Simulation summary

According to PET-OMAD-S (machine-learned potential), CuRu2PtZn in C2/c has a bulk modulus of 225 GPa.